{"compound": "Gd3CuO6", "space_group": "P-1", "system": "temperature: 300", "method": "r2SCAN+U", "remark": "without scattering by spins", "lattice thermal conductivity in its best direction at 300 K by the Boltzmann equation in r2SCAN+U [W/(m K)]": 4.13, "mean lattice thermal conductivity with one isotope of each element at 300 K by the Boltzmann equation in r2SCAN+U [W/(m K)]": 3.79, "lattice thermal conductivity along a at 300 K by the Boltzmann equation in r2SCAN+U [W/(m K)]": 4.11, "lattice thermal conductivity along b at 300 K by the Boltzmann equation in r2SCAN+U [W/(m K)]": 4.08, "lattice thermal conductivity along c at 300 K by the Boltzmann equation in r2SCAN+U [W/(m K)]": 3.24}